{"compound": "amorphous SiO2 with one OH group to six Si (modelled as Si36O75H6)", "system": "reaction Si-OH + HF → Si-F + H2O of one molecule with one Si-OH bond, at one 1.62 Å bond picked for a low transition state, with the attacked Si bonded to 4 O, and the leaving O to 1 H and 1 Si at an angle of 118° to the bond", "method": "rev-vdW-DF2 on r²SCAN+rVV10 geometries", "remark": "barely checked against measurements; the glass is a bond-switching model; probably about 0.2 eV too low, to judge by coupled cluster on molecules; the highest of 2 saddles", "energy of the activated complex relative to the free gas and the bare glass [eV]": 0.35, "barrier height from the molecule's lowest-energy configuration adjacent to the bond [eV]": 0.85}
{"compound": "Si₄₀C₄₄H₆₀ model of a-SiC:H at 42 at% H", "system": "reaction Si-Si + NH3 → Si-NH2 + H-Si of one molecule with one Si-Si bond, at one 2.33 Å bond picked as typical, with the attacked Si bonded to 1 H, 1 C and 2 Si, and the leaving Si to 3 C and 1 Si at angles of 99°, 103° and 114° to the bond", "method": "r²SCAN+rVV10", "remark": "barely checked against measurements; the glass is a bond-switching model; probably about 0.2 eV too low, to judge by coupled cluster on molecules", "energy of the activated complex relative to the free gas and the bare glass [eV]": 2.76}
{"compound": "a-SiN:H ([H] = 20 at.%, cell composition Si₄₄N₆₂H₂₆)", "system": "reaction Si-N + H2S → Si-SH + H-N of one molecule with one Si-N bond, at one 1.79 Å bond picked for a low transition state, for a low product and as typical, with the attacked Si bonded to 1 H and 3 N, and the leaving N to 1 H and 2 Si at angles of 109° and 136° to the bond", "method": "r²SCAN+rVV10", "remark": "barely checked against measurements; the glass is a bond-switching model; probably about 0.2 eV too low, to judge by coupled cluster on molecules; includes a lasting rearrangement of the glass", "energy of the activated complex relative to the free gas and the bare glass [eV]": 0.15}
{"compound": "amorphous WO₃, OH coverage 4.1 nm⁻² (native WOx model)", "system": "reaction O-[C5H13O2Si]* + Ru(EtCp)2 → O-Ru(EtCp)* + [C5H13O2Si]EtCp (Ru(EtCp)2 = bis(ethylcyclopentadienyl)ruthenium) at a full inhibitor layer of trimethoxy(propyl)silane (bound by Si(nPr)(OMe)3 + H* → SiC5H13O2* + CH4O; 2.0 per nm²), 1.46 nm² cell", "method": "r²SCAN+rVV10", "remark": "not checked against measurements; a structure isn't fully relaxed; from a constrained structure, not a true saddle; one patch of a glass that a learned potential made", "energy of the transition state with respect to the separated reactants [eV]": 5.08, "transition-state energy relative to the adsorbed state [eV]": 5.87}
{"compound": "clean ruthenium (0001) surface", "system": "reaction [C6H17N2Si]* + Ru(C6H6)(chd) → [C6H17N2Si]Ru(C6H6)* + chd (Ru(C6H6)(chd) = (benzene)(1,3-cyclohexadiene)ruthenium) at a full inhibitor layer of bis(dimethylamino)dimethylsilane (bound by SiMe2(NMe2)2 → SiC6H17N2* + ½ H2; 1.9 per nm²), 1.57 nm² cell", "method": "r²SCAN+rVV10", "remark": "not checked against measurements; from a constrained structure, not a true saddle; the true top may be higher", "energy of the transition state with respect to the separated reactants [eV]": 2.32, "transition-state energy relative to the adsorbed state [eV]": 3.10}
{"compound": "amorphous TiO2 with 4.1 OH per nm²", "system": "reaction O-H* + HfCl4 → O-HfCl3* + HCl at a full inhibitor layer of acetylacetone (enol) (bound by Hacac + OH* → C5H7O2* + H2O; 2.0 per nm²), less one molecule per cell,, 1.46 nm² cell", "method": "HSE06-D3(BJ)//r²SCAN+rVV10", "remark": "not checked against measurements; one patch of a glass that a learned potential made", "energy of the transition state with respect to the separated reactants [eV]": -1.11, "transition-state energy relative to the adsorbed state [eV]": 0.85, "change in transition-state energy due to the inhibitor (inhibited − uninhibited, most favorable site on each) [eV]": 0.56, "reaction energy with the products still adsorbed, referenced to the separated reactants [eV]": -1.70, "reaction energy from the separated reactants to the separated products [eV]": -1.28}
{"compound": "clean copper (111) surface", "system": "reaction Hf(NMe2)4 → Hf(NMe2)3* + NMe2* (Hf(NMe2)4 = tetrakis(dimethylamido)hafnium) at a full inhibitor layer of butanethiol (bound by BuSH → C4H9S* + ½ H2; 6.1 per nm²), less one molecule per cell,, 1.48 nm² cell", "method": "rev-vdW-DF2//r²SCAN+rVV10", "remark": "not checked against measurements; a surface atom is drawn up, over an unknown barrier; from a constrained structure, not a true saddle; its electronic state is in doubt", "energy of the transition state with respect to the separated reactants [eV]": 3.61, "transition-state energy relative to the adsorbed state [eV]": 4.20}
{"compound": "clean molybdenum (110) surface", "system": "reaction Mo(PhEt)2 → C16H19Mo* + H* (by C-H scission; Mo(PhEt)2 = bis(ethylbenzene)molybdenum) at a full inhibitor layer of (dimethylamino)trimethylsilane (bound by SiMe3(NMe2) → SiC5H14N* + ½ H2; 2.0 per nm²), less one molecule per cell,, 1.54 nm² cell", "method": "rev-vdW-DF2//r²SCAN+rVV10", "remark": "not checked against measurements; a structure isn't fully relaxed", "energy of the transition state with respect to the separated reactants [eV]": -2.68, "change in transition-state energy due to the inhibitor (inhibited − uninhibited, most favorable site on each) [eV]": 0.41, "reaction energy with the products still adsorbed, referenced to the separated reactants [eV]": -3.06}
{"compound": "bare TiN(100)", "system": "reaction [C4H9S]* + SiH2I2 → I* + [C4H9S]SiH2I at a full inhibitor layer of butanethiol (bound by BuSH → C4H9S* + ½ H2; 5.6 per nm²), 1.78 nm² cell", "method": "r²SCAN+rVV10", "remark": "not checked against measurements; a higher saddle may lie on the way; an unconfirmed saddle; other bonds change too; the reference layer relaxed to a lower form", "energy of the transition state with respect to the separated reactants [eV]": 1.52, "transition-state energy relative to the adsorbed state [eV]": 1.81}
{"compound": "a-SiO₂ slab with 4.1 surface OH per nm²", "system": "reaction O-[C3H9Si]* + WF6 → O-WF5* + [C3H9Si]F at a full inhibitor layer of (dimethylamino)trimethylsilane (bound by SiMe3(NMe2) + H* → SiC3H9* + C2H7N; 2.8 per nm²), 1.45 nm² cell", "method": "HSE06-D3(BJ)//r²SCAN+rVV10", "remark": "not checked against measurements; one patch of a glass that a learned potential made; the slab has a lower form", "energy of the transition state with respect to the separated reactants [eV]": 1.43, "transition-state energy relative to the adsorbed state [eV]": 1.82, "reaction energy with the products still adsorbed, referenced to the separated reactants [eV]": -0.28, "reaction energy from the separated reactants to the separated products [eV]": -0.35}
{"compound": "a-HfO₂ slab with 6.7 surface OH per nm²", "system": "reaction O-H* + Hf(OtBu)4 → O-Hf(OtBu)3* + tBuOH (Hf(OtBu)4 = tetrakis(tert-butoxo)hafnium) at a full inhibitor layer of aniline (bound by aniline + OH* → C6H6N* + H2O; 4.2 per nm²), less one molecule per cell,, 1.19 nm² cell", "method": "r²SCAN+rVV10", "remark": "not checked against measurements; a surface atom is drawn up, over an unknown barrier; an unconfirmed saddle; one patch of a glass that a learned potential made", "energy of the transition state with respect to the separated reactants [eV]": 0.43, "change in transition-state energy due to the inhibitor (inhibited − uninhibited, most favorable site on each) [eV]": 2.51}
{"compound": "a-Al₂SiO₅", "system": "reaction Si-O + HF → Si-F + H-O of one molecule with one Si-O bond, lowest found in a search over such bonds", "method": "r²SCAN+rVV10", "remark": "barely checked against measurements; a learned potential made the glass; probably about 0.2 eV too low, to judge by coupled cluster on molecules; the search is unsure in glasses with a metal; the molecule may have easier ways to react; the attacked bond doesn't fully break", "energy of the activated complex relative to the free gas and the bare glass [eV]": -0.28}
{"compound": "bare Pt(111)", "system": "reaction HfCl4 → HfCl3* + Cl* at a full inhibitor layer of (dimethylamino)trimethylsilane (bound by SiMe3(NMe2) → SiC5H14N* + ½ H2; 1.8 per nm²), less one molecule per cell,, 1.67 nm² cell", "method": "rev-vdW-DF2//r²SCAN+rVV10", "remark": "not checked against measurements; an unconfirmed saddle", "energy of the transition state with respect to the separated reactants [eV]": -1.67, "transition-state energy relative to the adsorbed state [eV]": 0.41, "change in transition-state energy due to the inhibitor (inhibited − uninhibited, most favorable site on each) [eV]": -0.47}
{"compound": "a-Si₃N₄ slab terminated by NH₂ (4.3 nm⁻²) and NH (4.3 nm⁻²)", "system": "reaction N-H* + HfCl4 → N-HfCl3* + HCl at a full inhibitor layer of acetylacetone (enol) (bound by Hacac + NH2* → C5H7O2* + NH3; 3.4 per nm²), 1.16 nm² cell", "method": "optB88-vdW//r²SCAN+rVV10", "remark": "not checked against measurements; an unconfirmed saddle; its edge-sharing tetrahedra may be unusually reactive; one patch of a glass that a learned potential made; the slab has a lower form", "energy of the transition state with respect to the separated reactants [eV]": 1.62, "transition-state energy relative to the adsorbed state [eV]": 3.06, "change in transition-state energy due to the inhibitor (inhibited − uninhibited, most favorable site on each) [eV]": 2.85}
{"compound": "amorphous Al2O3 with 7.2 OH per nm²", "system": "reaction O-H* + WCl5 → O-WCl4* + HCl at a full inhibitor layer of aniline (bound by aniline + OH* → C6H6N* + H2O; 4.5 per nm²), less one molecule per cell,, 1.11 nm² cell", "method": "rev-vdW-DF2//r²SCAN+rVV10", "remark": "not checked against measurements; a surface atom is drawn up, over an unknown barrier; an unconfirmed saddle; one patch of a glass that a learned potential made; the slab has a lower form", "energy of the transition state with respect to the separated reactants [eV]": 1.22, "transition-state energy relative to the adsorbed state [eV]": 1.78, "change in transition-state energy due to the inhibitor (inhibited − uninhibited, most favorable site on each) [eV]": 2.43}
{"compound": "phosphosilicate glass (P/Si molar ratio 0.125, simulated as Si₃₂P₄O₇₄)", "system": "reaction Si-O + HF → Si-F + H-O of one molecule with one Si-O bond, at one 1.6 Å bond picked as typical, with the attacked Si bonded to 4 O, and the leaving O to 2 Si at an angle of 156° to the bond", "method": "r²SCAN+rVV10", "remark": "barely checked against measurements; the glass is a bond-switching model; probably about 0.2 eV too low, to judge by coupled cluster on molecules", "energy of the activated complex relative to the free gas and the bare glass [eV]": 1.18, "barrier height from the molecule's lowest-energy configuration adjacent to the bond [eV]": 1.71}
{"compound": "OSG (SiCOH) with two methyl groups per three Si atoms (modeled as Si₂₇C₁₈O₄₅H₅₄)", "system": "reaction Si-CH3 + CH3OH → Si-OCH3 + CH4 of one molecule with one Si-CH3 bond, lowest found in a search over such bonds", "method": "rev-vdW-DF2 on r²SCAN+rVV10 geometries", "remark": "barely checked against measurements; the glass is a bond-switching model; probably about 0.2 eV too low, to judge by coupled cluster on molecules", "energy of the activated complex relative to the free gas and the bare glass [eV]": 1.41}
{"compound": "silicon-rich hydrogenated amorphous silicon nitride (SiN:H) with 13% H (modelled as Si52N56H16)", "system": "reaction Si-N + HF → Si-F + H-N of one molecule with one Si-N bond, at one 1.78 Å bond picked for a low transition state, with the attacked Si bonded to 3 N and 1 Si, and the leaving N to 3 Si at angles of 103° and 113° to the bond", "method": "rev-vdW-DF2 on r²SCAN+rVV10 geometries", "remark": "barely checked against measurements; the glass is a bond-switching model; probably about 0.2 eV too low, to judge by coupled cluster on molecules; the attacked bond doesn't fully break", "energy of the activated complex relative to the free gas and the bare glass [eV]": -0.22, "barrier height from the molecule's lowest-energy configuration adjacent to the bond [eV]": 0.27}
{"compound": "wurtzite CoO(0001) with 5.7 bridging OH per nm² (a model of native cobalt oxide)", "system": "reaction MoOF4 → MoOF3* + F*, 1.40 nm² cell", "method": "r²SCAN+rVV10", "remark": "this method missed its lab check on barriers; a higher saddle may lie on the way; other bonds change too", "energy of the transition state with respect to the separated reactants [eV]": -2.22}
{"compound": "clean tungsten (110) surface", "system": "reaction Mo(CO)6 → Mo(CO)5* + CO* at a full inhibitor layer of trichloro(propyl)silane (bound by Si(nPr)Cl3 → SiC3H7* + 3 Cl*; 1.3 per nm²), less one molecule per cell,, 1.48 nm² cell", "method": "optB88-vdW//r²SCAN+rVV10", "remark": "not checked against measurements; from a constrained structure, not a true saddle", "energy of the transition state with respect to the separated reactants [eV]": -4.99, "change in transition-state energy due to the inhibitor (inhibited − uninhibited, most favorable site on each) [eV]": -0.49}
{"compound": "Si₄₀O₄₀N₁₈C₁₀H₁₄ model of amorphous SiOCN with 11 at.% hydrogen", "system": "reaction Si-N + H2O → Si-OH + H-N of one molecule with one Si-N bond, at one 1.68 Å bond picked for a low transition state, with the attacked Si bonded to 3 O and 1 N, and the leaving N to 1 H and 2 Si at angles of 118° and 125° to the bond", "method": "rev-vdW-DF2 on r²SCAN+rVV10 geometries", "remark": "barely checked against measurements; the glass is a bond-switching model; probably about 0.2 eV too low, to judge by coupled cluster on molecules; the attacked bond doesn't fully break", "energy of the activated complex relative to the free gas and the bare glass [eV]": 0.21, "barrier height from the molecule's lowest-energy configuration adjacent to the bond [eV]": 0.79}
{"compound": "amorphous SiBCN with 8% H (modelled as Si28B24N54C8H10)", "system": "reaction B-N + H2 → B-H + H-N of one molecule with one B-N bond, at one 1.55 Å bond picked for a low transition state, with the attacked B bonded to 3 N, and the leaving N to 2 B and 1 Si at angles of 105° and 118° to the bond", "method": "PBE0-D3(BJ) on r²SCAN+rVV10 geometries", "remark": "barely checked against measurements; the glass is a bond-switching model; this glass's gap and easiest reactions may be those of defects; probably about 0.2 eV too low, to judge by coupled cluster on molecules", "energy of the activated complex relative to the free gas and the bare glass [eV]": 0.63, "barrier height from the molecule's lowest-energy configuration adjacent to the bond [eV]": 0.82}
{"compound": "hydroxylated monoclinic ZrO2(-111), with 4.5 bridging OH per nm²", "system": "reaction Ru(tmm)(CO)3 → Ru(tmm)(CO)2* + CO (Ru(tmm)(CO)3 = tricarbonyl(trimethylenemethane)ruthenium) at a full inhibitor layer of bis(dimethylamino)dimethylsilane (bound by SiMe2(NMe2)2 + H* → SiC4H12N* + C2H7N; 2.3 per nm²), 1.33 nm² cell", "method": "ωB97M-V//r²SCAN+rVV10", "remark": "not checked against measurements; from a constrained structure, not a true saddle; the reference layer relaxed to a lower form", "energy of the transition state with respect to the separated reactants [eV]": 5.57, "transition-state energy relative to the adsorbed state [eV]": 5.99, "change in transition-state energy due to the inhibitor (inhibited − uninhibited, most favorable site on each) [eV]": 4.88}
{"compound": "Cu₂O(100) with 5.6 bridging OH per 100 Å² (model for the native oxide on copper)", "system": "reaction Ru(EtCp)2 → C14H17Ru* + H* (by C-H scission, and then H2O leaves to the gas; Ru(EtCp)2 = bis(ethylcyclopentadienyl)ruthenium) at a full inhibitor layer of aniline (bound by aniline + OH* → C6H6N* + H2O; 4.2 per nm²), less one molecule per cell,, 1.43 nm² cell", "method": "HSE06-D3(BJ)//r²SCAN+rVV10", "remark": "not checked against measurements; an unconfirmed saddle", "energy of the transition state with respect to the separated reactants [eV]": 0.58, "transition-state energy relative to the adsorbed state [eV]": 1.43, "change in transition-state energy due to the inhibitor (inhibited − uninhibited, most favorable site on each) [eV]": 0.13}
{"compound": "a-Hf₂Si₂O₅N₂", "system": "reaction Si-N + NH3 → Si-NH2 + H-N of one molecule with one Si-N bond, at one 1.78 Å bond picked for a low transition state and for a low product, with the attacked Si bonded to 3 O and 1 N, and the leaving N to 3 Si at angles of 116° and 120° to the bond", "method": "rev-vdW-DF2 on r²SCAN+rVV10 geometries", "remark": "barely checked against measurements; a learned potential made the glass; probably about 0.2 eV too low, to judge by coupled cluster on molecules; the search is unsure in glasses with a metal", "energy of the activated complex relative to the free gas and the bare glass [eV]": 0.26, "barrier height from the molecule's lowest-energy configuration adjacent to the bond [eV]": 0.26}
{"compound": "amorphous hydrogenated silicon carbonitride (a-SiCN:H) containing 39 at.% hydrogen (Si₃₆N₂₂C₂₈H₅₄ model)", "system": "reaction Si-CH3 + NH3 → Si-NH2 + CH4 of one molecule with one Si-CH3 bond, mean over 3 typical bonds", "method": "r²SCAN on r²SCAN+rVV10 geometries", "remark": "barely checked against measurements; the glass is a bond-switching model; probably about 0.2 eV too low, to judge by coupled cluster on molecules", "energy of the activated complex relative to the free gas and the bare glass [eV]": 2.43}
{"compound": "4H-SiC(0001), with one OH on each top Si atom", "system": "reaction O-H* + MoOCl4 → O-MoCl4(OH)*, 0.98 nm² cell", "method": "rev-vdW-DF2//r²SCAN+rVV10", "remark": "r2SCAN+rVV10 missed its lab check on barriers; a lower path may exist; on the hexagonally stacked one of this polytype's two terraces", "energy of the transition state with respect to the separated reactants [eV]": 0.83}
{"compound": "clean C54-TiSi₂(001)", "system": "reaction Hf(NMe2)4 → Hf(NMe2)3* + NMe2* (Hf(NMe2)4 = tetrakis(dimethylamido)hafnium) at a full inhibitor layer of bis(dimethylamino)dimethylsilane (bound by SiMe2(NMe2)2 → SiC4H12N* + C2H6N*; 1.3 per nm²), 1.57 nm² cell", "method": "optB88-vdW//r²SCAN+rVV10", "remark": "not checked against measurements; the inhibitors move aside, over an unknown barrier; the slab has a lower form", "energy of the transition state with respect to the separated reactants [eV]": 2.37, "transition-state energy relative to the adsorbed state [eV]": 3.26, "change in transition-state energy due to the inhibitor (inhibited − uninhibited, most favorable site on each) [eV]": 5.07}